{"formula": "As1 Mg1 P1 Si1", "sg": "Cc", "case": "P1 order with 67% unlike pairs", "xc": "ωB97X", "calculated energy band gap [eV]": 6.30}
{"formula": "CGe11Si2", "sg": "R3m", "xc": "PET-OMat-S (machine-learned potential)", "bulk elastic modulus [GPa]": 66}